First-principles data

InGaZnO4 (space group P2/m), Ag on Ga's site, Ga and Zn ordered in rows, charge -1, spin 1/2, about Cs symmetry, nucleus: Ag with 5 O at 2.09 to 2.23 Å, part of the defect and with the most spin
functional: HSE06
remark: transition-metal guests' couplings missed their lab check; the orbital term is left out, and may be large
Fermi contact term a for ¹⁰⁷Ag: 88.2 MHz
(A∥ − A_iso)/2 for ¹⁰⁷Ag: -36.2 MHz

diamond cubic Si (space group Fd-3m), Ag on Si's site next to interstitial H, charge +1, spin 1/2, about C1 symmetry, nucleus: Ag with 1 H at 1.77 Å and 4 Si at 2.40 to 2.77 Å, part of the defect, 2.52 Å from the atom with the most spin
functional: PBEsol on HSE06 geometries
remark: transition-metal guests' couplings missed their lab check
Fermi contact term a for ¹⁰⁷Ag: 4.01 MHz
(A∥ − A_iso)/2 for ¹⁰⁷Ag: -12.7 MHz

quartz (silica) (space group P3221), interstitial silver, charge +2, spin 1/2, about C2 symmetry, nucleus: Ag with 6 O at 2.06 to 2.50 Å, part of the defect and with the most spin
functional: HSE06
remark: transition-metal guests' couplings missed their lab check; the orbital term is left out, and may be large
Fermi contact term a for ¹⁰⁷Ag: -17.7 MHz
(A∥ − A_iso)/2 for ¹⁰⁷Ag: -39.0 MHz